DFT results

We ran PBEsol on r2SCAN+rVV10 geometries on a shorted capacitor of polar (Pca21) Hf0.5Zr0.5O2 (001) between Ti-ended TiN(111) electrodes (8 cation planes thick, ordered alloy, rock-salt TiN strained to fit the film, abrupt single-domain model, polarization counted from cubic fluorite, with Ti in place of all the outermost cations at its top interface, polarized toward the top interface) (remark: not checked against measurements; sensitive to spin; electrons in the film probably pin an interface's barrier; the film became distorted at an interface; the reference film became distorted at an interface) and found that its electron barrier shift ΔΦ_e at the upper interface (nonstoichiometric minus stoichiometric) is 0.28 eV.

When an orthorhombic (Pca2_1) Hf0.5Zr0.5O2(001) ferroelectric capacitor with Mo(110) electrodes at zero bias (8 cation planes thick, ordered alloy, bcc Mo strained to fit the film, single domain, polarization counted from cubic fluorite, with In in place of all the outermost cations and 1/2 O removed for each outermost cation at its top interface, polarized away from the top interface) is calculated with r2SCAN+rVV10 (remark: not checked against measurements; an interface reacted), the electron barrier shift ΔΦ_e at the upper interface (nonstoichiometric minus stoichiometric) is 1.75 eV.

We ran r2SCAN+rVV10 on a shorted capacitor of polar (Pca21) Hf0.5Zr0.5O2 (111) between Ru(0001) electrodes (6 cation planes thick, ordered alloy, hcp Ru strained to fit the film, abrupt single-domain model, polarization counted from cubic fluorite, with Ge in place of all the outermost cations at its top interface, polarized away from the top interface) (remark: not checked against measurements) and found that its electron barrier shift ΔΦ_e at the upper interface (nonstoichiometric minus stoichiometric) is 0.68 eV.

When an orthorhombic (Pca2_1) Hf0.5Zr0.5O2(001) ferroelectric capacitor with W(110) electrodes at zero bias (8 cation planes thick, ordered alloy, bcc W strained to fit the film, single domain, polarization counted from cubic fluorite, with Ga in place of all the outermost cations and 1/2 O removed for each outermost cation at its top interface, polarized toward the top interface) is calculated with PBEsol on r2SCAN+rVV10 geometries (remark: not checked against measurements; an interface reacted), the electron barrier shift ΔΦ_e at the upper interface (nonstoichiometric minus stoichiometric) is -0.11 eV.

When a shorted capacitor of polar (Pca21) HfO2 (111) between Ru(0001) electrodes (6 cation planes thick, hcp Ru strained to fit the film, abrupt single-domain model, polarization counted from cubic fluorite, with 1/2 O added for each outermost cation at its top interface, polarized toward the top interface) is calculated with PBEsol on r2SCAN+rVV10 geometries (remark: not checked against measurements), the electron barrier shift ΔΦ_e at the upper interface (nonstoichiometric minus stoichiometric) is 0.44 eV.

We ran RPBE on r2SCAN+rVV10 geometries on the Ir(111)/Pca2_1-Hf0.5Zr0.5O2(111)/Ir(111) junction in short circuit (6 cation planes thick, ordered alloy, fcc Ir strained to fit the film, abrupt single-domain model, polarization counted from cubic fluorite, with 1/2 H added for each outermost cation at its top interface, polarized away from the top interface) (remark: not checked against measurements) and found that its electron barrier shift ΔΦ_e at the upper interface (nonstoichiometric minus stoichiometric) is 0.06 eV.

We ran LDA on r2SCAN+rVV10 geometries on a shorted capacitor of tetragonal (P4mm) PbTiO3 (001) between SrO-ended SrRuO3(001) electrodes (17 cation planes thick, ending in TiO2, cubic perovskite SrRuO3 strained to fit the film, abrupt single-domain model, with Nb in place of all the outermost cations at its top interface, polarized away from the top interface, reached by spontaneous reversal from the opposite polarity) (remark: not checked against measurements; sensitive to the k-mesh; carriers spilled into the film in r2SCAN+rVV10, so barriers and fields reflect a pinned band edge, not the interface; electrons in the film probably pin an interface's barrier; sensitive to spin in the reference capacitor; a band edge is near the Fermi level in r2SCAN+rVV10, so carriers may spill into the film in the reference capacitor) and found that its shift of the top interface's electron barrier from the stoichiometric interface's (with the stoichiometric capacitor polarized the opposite way) is 0.40 eV.

When a shorted capacitor of wurtzite AlN (0001) between Pt(111) electrodes (8 cation planes thick, fcc Pt strained to fit the film, single domain, with 1/3 O added for each outermost cation at its top interface, polarized toward the top interface) is calculated with LDA on r2SCAN+rVV10 geometries (remark: not checked against measurements; an electrode reconstructed; an interface reacted; an electrode reconstructed in the reference capacitor), the electron barrier shift ΔΦ_e at the upper interface (nonstoichiometric minus stoichiometric) is -1.20 eV.

We ran PBEsol on r2SCAN+rVV10 geometries on a shorted capacitor of polar (Pca21) Hf0.5Zr0.5O2 (111) between Rh(111) electrodes (6 cation planes thick, ordered alloy, fcc Rh strained to fit the film, abrupt single-domain model, polarization counted from cubic fluorite, with 1/2 O removed and 1/2 F added for each outermost cation at its top interface, polarized toward the top interface) (remark: not checked against measurements) and found that its electron barrier shift ΔΦ_e at the upper interface (nonstoichiometric minus stoichiometric) is -0.16 eV.

We ran TASK on r2SCAN+rVV10 geometries on an orthorhombic (Pca2_1) ZrO2(111) ferroelectric capacitor with Ru(0001) electrodes at zero bias (6 cation planes thick, hcp Ru strained to fit the film, abrupt single-domain model, polarization counted from cubic fluorite, with 1/2 O removed and 1/2 N added for each outermost cation at its top interface, polarized toward the top interface) (remark: not checked against measurements) and found that its electron barrier shift ΔΦ_e at the upper interface (nonstoichiometric minus stoichiometric) is -0.47 eV.

When the short-circuited TiN(111)/wz-Al0.67Sc0.33N(0001)/TiN(111) heterostructure with each electrode terminated by its Ti plane (8 cation planes thick, ordered alloy with zigzag chains of the rarer cation, rock-salt TiN strained to fit the film, abrupt single-domain model, with 1 N removed and 1 O added for each outermost cation at its top interface, polarized toward the top interface) is calculated with r2SCAN+rVV10 (remark: not checked against measurements; the electrode is strained by up to 5.6%; a band edge is near the Fermi level in r2SCAN+rVV10, so carriers may spill into the film), the electron barrier shift ΔΦ_e at the upper interface (nonstoichiometric minus stoichiometric) is -1.73 eV.

We ran PBEsol on r2SCAN+rVV10 geometries on a shorted capacitor of polar (Pca21) HfO2 (001) between W(110) electrodes (8 cation planes thick, bcc W strained to fit the film, abrupt single-domain model, polarization counted from cubic fluorite, with 1/2 O removed for each outermost cation at its top interface, polarized toward the top interface) (remark: not checked against measurements) and found that its electron barrier shift ΔΦ_e at the upper interface (nonstoichiometric minus stoichiometric) is -0.79 eV.